r2SCAN+SOC gives the (100) surface of BaBF$_5$ (#31) (slab thickness = 12.4 Å) (remark: doubtful: it includes the strain energy of another functional's geometry) a surface energy of 0.41 J/m². r²SCAN gives CaCuSn (#62) a lattice constant a of 7.389 Å, a lattice constant b of 4.560 Å and a lattice constant c of 7.843 Å. r²SCAN gives the (100) surface of Ba$_2$ThS$_6$ (#137) (slab thickness = 10.9 Å) a surface energy of 0.50 J/m². optB88-vdW gives La3Cu (P4/mmm) (remark: doubtful: it includes the strain energy of another functional's geometry) an energy of formation of -0.08 eV per atom. r2SCAN+D3(BJ) predicts that an oxygen-on-sulfur substitution (site 1 of 4) in HfZr$_2$TiS$_8$ (#164) (1/24 substitution) has a calculated widest gap near the Fermi level of 0.691 eV and a calculated gap between filled and empty levels of 0.691 eV. vdW-DF2 gives the (010) surface of Gd2Si2O7 (P21/c) (16.5 Å film) a calculated band gap of 2.71 eV. r2SCAN+SOC gives MnP-type RhSb a density of states within about 0.2 eV of the Fermi level of 0.390 states/eV per atom. r2SCAN+SOC gives P substituting for Te (8-fold site) in Ni6GeTe2 (I4mm) (1 in 8) (remark: doubtful: it includes the strain energy of another functional's geometry) a substitution energy of -1.20 eV. LDA gives Zr$_5$Ti$_3$Se$_8$ (#8) a density of states within about 0.4 eV of the Fermi level of 0.517 states/eV per atom. WC predicts that Sr$_2$IrPtSn$_4$ (#38) (remark: doubtful: it includes the strain energy of another functional's geometry) has an energy of formation of -0.68 eV per atom. HSEsol+SOC predicts that the (10$\bar{1}$0) surface of TaMo$_5$ (#164) (slab thickness = 11.6 Å) has a work function of 4.05 eV. r2SCAN+D3(BJ) predicts that In substituting for Nb in 2H-NbS2 (P63/mmc) (1 in 8) has a density of states within about 0.4 eV of the Fermi level of 0.516 states/eV per atom. HSE predicts that CsBeCuS$_2$ (#67) has a calculated widest gap near the Fermi level of 2.860 eV and a calculated gap between filled and empty levels of 2.860 eV. rigid-ion Morse (force field) predicts that Sr$_4$SnSiO$_8$ (#22) has a transverse speed of sound in a polycrystal of 2.129 km/s and an elastic Debye temperature of 276.5 K. r²SCAN predicts that the (010) surface of Cr$_2$NiB$_2$ (#71) (slab thickness = 10.8 Å) has a work function of 5.37 eV. PBEsol+SOC gives MoMnFeAl (#216) a density of states within about 0.2 eV of the Fermi level of 0.422 states/eV per atom. MS-PBEl gives the (11$\bar{2}$0) surface of PdAu$_2$ (#166) (slab thickness = 8.5 Å) a density of states within about 0.2 eV of the Fermi level of 0.527 states/eV per atom. GGA-PBEsol predicts that a tin-on-silicon substitution in ZrFe$_{10}$Si$_2$ (#12) (1/4 substitution) has a density of states within about 0.4 eV of the Fermi level of 0.953 states/eV per atom, a spin polarisation near the Fermi level of -12.38 %, a net spin moment of the cell of 37.7 μB and a largest spin moment on one atom of 2.279 μB. HSE gives the (010) surface of Be$_2$Zn$_3$SSe$_4$ (#8) (slab thickness = 3.8 Å) an ionization potential of 6.70 eV. GGA-PBEsol gives the (11$\bar{2}$0) surface of ScTe (#194) (slab thickness = 6.1 Å) a density of states within about 0.4 eV of the Fermi level of 0.813 states/eV per atom. r²SCAN gives K$_4$Na$_2$AsBi (#187) a lattice constant a of 5.530 Å and a lattice constant c of 10.83 Å. HISS+SOC predicts that the (100) surface of BaInGa2Ge (C2) (7.2 Å film) has a calculated band gap of 0.00 eV. HSE12s predicts that a two-dimensional structure of ScInS$_3$ has an electron affinity of 4.06 eV. r²SCAN predicts that a neutral Ni vacancy (V_Ni) in CoPtNiSi6 (P3m1) (36-atom supercell, elemental reference states) has a defect formation energy of 3.00 eV. LDA gives a two-dimensional structure of CrMnSe$_4$ a work function of 5.58 eV. HSE gives the (010) surface of SrSbO$_2$Cl (#11) (slab thickness = 4.2 Å) a calculated smallest direct gap of 3.931 eV. HSE12s+SOC predicts that the (110) surface of YWC2 (Pnma) (7.2 Å film) (remark: doubtful: it includes the strain energy of another functional's geometry) has a surface energy of 2.48 J/m². vdW-DF-C09 gives Zr$_2$TiN (#71) a density of states within about 0.2 eV of the Fermi level of 0.789 states/eV per atom and a mean Fermi velocity of 2.849 10⁵ m/s. r2SCAN+rVV10 predicts that SnGeO2 (P4/nmm) has a lattice constant a of 3.677 Å and a lattice constant c of 9.100 Å. r²SCAN predicts that Cu substituting for Cd in Mg3CdSe4 (P-43m) (1 in 8) has a lattice constant a of 5.974 Å, a mean distance from the doped site to its 4 nearest neighbours of 2.454 Å and a change in volume per atom of -0.885 %. GGA-PBEsol gives RbGaF$_3$ (#2) an energy of formation of -2.55 eV per atom. HSE predicts that a cadmium-on-gallium substitution (site 4 of 4) in InGa$_4$Al$_3$Sb$_8$ (#160) (1/16 substitution) has a substitution energy of 0.90 eV.